When HgCdMg₄S₆ in P1, No. 1 (keeping the Mg₄CdHgSe₆ lattice) is calculated with DFT (r2SCAN) (remark: doubtful), the hole eff. mass (directional harmonic avg.) is 0.628 m_0.
We ran DFT (PBEsol) on TaVSe₄ in P2/c, No. 13 and found that its mass density is 7.550 g/cm³, its mean NN distance is 2.445 Å, its a-axis length is 5.642 Å, its b-axis length is 7.160 Å, its length of lattice vector c is 5.965 Å and its conventional-cell β is 90.71 degrees.
When KBaBi in F-43m is calculated with SOGGA (remark: doubtful), the ε(0) is 10.3.
We ran r2SCAN+rVV10 on ZrSn₂S₃Te₃ in P3m1, No. 156 (uniaxial [112̄0] strain of +1.6%) and found that its V/N is 27.7 Å³/atom.
We ran optB88-vdW on NbSn₂Al₃Ca₃O₁₄ in P321, No. 150 (remark: doubtful: it includes the strain energy of another functional's geometry) and found that its ΔHf is -2.83 eV atom⁻¹.
We ran DFT (r2SCAN) on a sheet of Bi2O2ClBr (-2% biaxial strain in its plane) and found that its calculated Eg^dir is 3.763 eV.
When cubic YOH in F4̄3m, No. 216 is calculated with DFT (PBEsol), the ΔHf is -2.39 eV atom⁻¹.
When BiSn₄Ga₂As in Aem2, No. 39 (+3.6% biaxial strain parallel to (001), zero out-of-plane strain) is calculated with DFT (PBEsol), the density of states within about 0.4 eV of the Fermi energy is 0.206 states/eV per atom, the energy relative to the unstrained structure is 22.29 meV per atom and the average in-plane stress (tensile positive) is 2.919 GPa.
We ran DFT (PBEsol) on Cr₃Mn₃Ge₂ in R32, No. 155 (remark: without LO-TO splitting) and found that its top zone-centre optical mode is 326 cm⁻¹.
When GaInAg₂Au₈ in P2/m, No. 10 is calculated with PET-MAD-S 1.6 (machine-learned potential), the V/N is 17.8 Å³/atom.
When Sc₂S₂Te in I4/mmm, No. 139 is calculated with SevenNet-l3i5 (machine-learned potential), the C11 is 80.48 GPa, the C12 is 53.00 GPa, the C13 is 25.37 GPa, the C33 is 101.6 GPa and the C44 is -43.06 GPa.
We ran hybrid DFT (HSE06) on Al₈Ga₄PtPdLa₂ in I4/mmm, No. 139 and found that its C33 is 164.2 GPa, its C44 is 58.50 GPa, its Poisson's ratio from the Hill-averaged bulk and shear moduli is 0.269, its longitudinal wave speed cL in a polycrystal is 5.341 km s⁻¹, its transverse acoustic velocity vT in polycrystalline form is 3.002 km s⁻¹ and its elastic-constant Debye temperature TD is 373.3 K.